Calculated properties

compound & case & functional & remark & result \\
\hline
amorphous oxide of In and Zn in the atomic ratio 1:1 & O atom (bonded to 4 In; 2.54 Å from the defect) at an O vacancy holding two H (charge 0; as two H on metals; the missing O was bonded to 4 In; nearest metals In at 2.1 Å, In at 2.1 Å, In at 2.3 Å, In at 2.5 Å and In at 3.5 Å) & LAK on r2SCAN geometries & such values missed their lab check; a learned potential made the glass; includes a lasting rearrangement of the glass; the sign means little, as η is near 1 & quadrupole coupling C_Q of ¹⁷O 2.05 MHz \\
amorphous oxide of Ga and Zn in the atomic ratio 5:1 & O atom (bonded to 2 Ga and 1 Zn; 3.17 Å from the defect) at interstitial H (charge +1; as a hydroxyl; nearest metals Ga at 2.3 Å, Ga at 2.4 Å, Zn at 2.4 Å, Ga at 2.7 Å and Ga at 2.8 Å) & r2SCAN meta-GGA & such values missed their lab check; a learned potential made the glass & quadrupole coupling C_Q of ¹⁷O 5.71 MHz; field-gradient asymmetry η 0.28 \\